crystal  space group  case  functional  remark  result
VPt2Se6  No. 162  point defect In_Pt, dopant: In, 16.7%  rVV10  -  cell parameter a 6.525 angstrom; unit cell dimension c 5.471 angstrom; avg. dopant–NN distance (6 neighbors) 2.771 angstrom; change in cell volume per atom 2.560 %
Ta4CuGa  No. 124  point defect W_Ta, 1 in every 16 substituted  r2SCAN  -  mean density of states in a window of roughly ±0.4 eV centred on E_F 0.690 states/eV per atom
chalcopyrite MgSnSb2 (110)  -  t_film = 9.2 Å  HISS  -  computed band-gap energy 1.08 eV
MgCd2Te3 (110)  No. 36  t_film = 9.0 Å  sX-LDA  -  electron affinity 3.78 eV
Pt4Au5 (110)  No. 139  t_film = 6.0 Å  r2SCAN+D3(BJ)-ATM+SOC  -  computed band-gap energy 0.00 eV
BaAuO2  No. 194  -  r2SCAN+D3(BJ)  doubtful: a missing or small moment may come from starting with too little spin, or none  mean density of states in a window of roughly ±0.2 eV centred on E_F 1.580 states/eV per atom
Cr3Si-type V3Pt  -  -  LDA  -  mean density of states in a window of roughly ±0.4 eV centred on E_F 1.248 states/eV per atom
4H-silicon carbide  -  neutral point defect Co_i, 72-site supercell  PBEsol  -  total spin magnetic moment of the cell 1 μB; largest atomic spin magnetic moment 0.557 μB
Ba5V5O14  No. 164  point defect Cr_V (site 2 of 3), 1 in every 5 substituted  r2SCAN  -  substitution energy E_sub 1.05 eV
Ti4AlGeC2  No. 187  point defect Si_Ge, 1 in every 4 substituted  LDA  doubtful: it includes the strain energy of another functional's geometry  substitution energy E_sub 0.11 eV
LuAlB2O6  R-3  Cd substituting for Al, 1 in 4  PBEsol  -  computed largest gap near E_F 4.906 eV; computed energy gap between occupied and unoccupied states 0.000 eV
CuIn2  No. 142  neutral point defect Va_Cu, 24-atom supercell, In-rich conditions  LDA  doubtful: it includes the strain energy of another functional's geometry  formation enthalpy 0.38 eV